DFT results

r2SCAN+rVV10 run on PhSH adsorbed on bare β-Mo2N(001), coverage 0.69 per nm², reacted: split into C6H5S (on Mo) and H (on Mo), 1 S-H bond opened (remark: this method missed its lab check; the surface is metastable, as it has a lower form; other products may be lower) finished: energy of reactive adsorption from the gas phase, negative for exothermic adsorption = -4.50 eV
PBE0-D3(BJ) run on gas-phase reaction GeHBr3 → GeBr3 + H finished: bond dissociation enthalpy (BDE) at 298 K = 297.6 kJ mol⁻¹, reaction entropy at a temperature of 298 K and a pressure of 1 bar = 121 J/(mol K)
r²SCAN run on non-crystalline InGaZnO4 formed by cooling at 3 kelvin per picosecond, In atom (bonded to 5 O; 3.67 Å from the defect) at interstitial H (charge +1; as a hydroxyl; nearest metals Zn at 2.4 Å, Zn at 2.5 Å, In at 2.6 Å, In at 2.8 Å and Ga at 3.3 Å) (remark: such values missed their lab check, which had only other elements; a learned potential made the glass) finished: indium-115 quadrupolar coupling C_Q = 217 MHz, asymmetry parameter of the nuclear quadrupole interaction = 0.45
r2SCAN on r2SCAN+rVV10 geometries run on bare TiN(100), intact adsorbed benzotriazole, coverage 0.86 per nm² finished: Φ (with adsorbate) = 2.50 eV
HSE06 run on zinc-blende AlAs in F-43m, S on As's site (remark: this method missed its lab check) finished: highest stable charge q = 1 e, lowest stable defect charge state = 0.00 e
LAK on r2SCAN geometries run on am-Ga2O3, O atom (neighbours Ga at 1.84 Å (which has 4 O), Ga at 1.91 Å (5 O), Ga at 1.96 Å (3 O); 3.28 Å from the defect) at an O vacancy (charge +1; the missing O was bonded to 3 Ga; nearest metals Ga at 1.7 Å, Ga at 2.5 Å, Ga at 2.6 Å, Ga at 3.6 Å and Ga at 3.6 Å) (remark: not checked against measurements; a learned potential made the glass; this form is never the stable one in HSE06) finished: ¹⁷O isotropic hfcc = -78.8 MHz, smallest-magnitude principal component of the oxygen-17 hyperfine interaction = -69.4 MHz, ¹⁷O hyperfine tensor eigenvalue of second-largest magnitude = -69.7 MHz, ¹⁷O HFC tensor principal value of greatest magnitude = -97.2 MHz
PBEsol ΔSCF on r2SCAN+rVV10 geometries run on hydroxylated wurtzite ZnO(0001), with 5.6 bridging OH per nm², surface O atom (bonded to H and Zn; accepting an H bond from O; 0.6 Å above the adsorbate-free surface's top heavy atom) beside the adsorbed product of the step O-H* + HfCl4 → O-HfCl3* + HCl, coverage 0.92 per nm² (remark: its lab check passed, but had no case like this; the slab has an unscreened polarization field; the slab's own field lowers the top's lines by roughly 0.2 eV against the substrate's; the product may have lower forms) finished: O 1s core-level binding energy (CLBE, from the surface's pre-adsorption vacuum level, aligned to one measured peak) = 534.10 eV, O 1s CLS relative to the substrate component = 0.57 eV
binary-encounter-Bethe (BEB) theory on Hartree-Fock orbitals with an ωB97M-V threshold run on gaseous NbOF, name: fluorooxoniobium (remark: not checked against measurements; Hartree-Fock's electronic state may differ from DFT's) finished: total ionisation cross section σ_ion for 10 eV electrons = 0.263 Å², total ionisation cross section σ_ion for 12 eV electrons = 0.570 Å², total ionisation cross section σ_ion for 15 eV electrons = 1.15 Å², total ionisation cross section σ_ion for 20 eV electrons = 2.45 Å², total ionisation cross section σ_ion for 30 eV electrons = 4.37 Å², total ionisation cross section σ_ion for 50 eV electrons = 6.02 Å²
RPBE on r2SCAN geometries run on aluminium in Fm-3m, As on Al's site at the top of the slip by 1/6[11-2] on (111) (remark: not checked against measurements) finished: segregation energy at the site closest to the fault plane (negative = bound) = -0.135 eV
r2SCAN+rVV10//rev-vdW-DF2 run on step in which adsorbed Nb(CH3)3Cl2 and adsorbed SiH3 react to give adsorbed Nb(CH3)3Cl and adsorbed SiH3Cl on Si-terminated NbSi2(10-12) (remark: this method puts whole depositions too far uphill) finished: ΔE_rxn (species adsorbed separately) = -0.10 eV
PBEsol (partly with r2SCAN force constants) + T-matrix and Boltzmann transport run on monoclinic HfO2 in P21/c, Sn on Hf's site, charge -2, no free-carrier scattering, averaged over directions (remark: the same calculation in r2SCAN missed its lab check on dopants that give free carriers; the defect's scattering is probably a little low; the host's anharmonic force constants fit less well than usual) finished: lattice thermal conductivity κ_L (300 K, 1e17 defects/cm³) = 13.1 W m⁻¹ K⁻¹, lattice component of the thermal conductivity at 300 K with 1 × 10¹⁸ defects per cm³ = 13.1 W m⁻¹ K⁻¹, phononic thermal conductivity at 300 K with 1 × 10¹⁹ defects per cubic centimetre = 12.9 W m⁻¹ K⁻¹, lattice contribution to the thermal conductivity at 300 K with 1 × 10²⁰ defects per cm³ = 11.0 W m⁻¹ K⁻¹, phononic thermal conductivity at 300 K with 1 × 10²¹ defects per cubic centimetre = 5.95 W m⁻¹ K⁻¹
LAK + Boltzmann transport with a constant mean free path run on intermetallic ZrIn2 in I41/amd, DFT-r2SCAN optimised crystal structure (remark: not checked against measurements) finished: three-axis average of the transverse orbital MR at a field-mean free path product of 100 T nm = 2.9 %, three-axis average of the transverse orbital MR at a field-mean free path product of 1000 T nm = 61 %, longitudinal orbital MR (three-axis average, field × mean free path = 100 T nm) = 1.3 %, longitudinal orbital MR (three-axis average, field × mean free path = 1000 T nm) = 28 %
HSE06 on r2SCAN geometries run on gallium zinc oxide (amorphous, 1 Ga per 1 Zn), O atom (bonded to 3 Ga at 1.85 to 1.89 Å) (the higher in coupling of 2 such), defect-free, melt-quenched sample 1 (remark: such values missed their lab check; a learned potential made the glass) finished: ¹⁷O C_Q = 6.14 MHz
r²SCAN run on hafnon (hafnium(IV) silicate), missing Si atom, charge -4, atom: Hf with 8 O at 2.05 to 2.32 Å, 2.8 Å from the defect finished: Hf Bader charge q (ground state) = 2.67 e, Hf Bader charge variation ΔQ with respect to the perfect lattice = -0.07 e
transition-state theory on optB88-vdW//r2SCAN+rVV10 run on amorphous TiO2 with 4.1 OH/nm², reaction Ru(tmm)(CO)3 → Ru(tmm)(CO)2* + CO (Ru(tmm)(CO)3 = tricarbonyl(trimethylenemethane)ruthenium) at a full inhibitor layer of butanethiol (bound by BuSH + OH* → C4H9S* + H2O; 2.7 per nm²), less one molecule per cell,, 1.46 nm² supercell, gas pressure 10 Pa (remark: not checked against measurements; from a constrained structure, not a true saddle; one patch of a glass that a learned potential made; with estimated vibrations) finished: lg(k/s⁻¹) for the reaction starting from the adsorbed state, 250 °C = -3.4
r²SCAN run on amorphous In-Ga-Zn-O (In:Ga:Zn = 1:1:2), O atom (bonded to 1 In and 3 Zn; 3.12 Å from the defect) at an O vacancy (charge +2; the missing O was bonded to 1 In and 3 Zn; nearest metals In at 2.1 Å, Zn at 2.3 Å, Zn at 2.5 Å, Zn at 2.8 Å and Ga at 3.4 Å) (remark: such values missed their lab check; a learned potential made the glass) finished: ¹⁷O C_Q = 1.57 MHz, asymmetry parameter of the nuclear quadrupole interaction = 0.59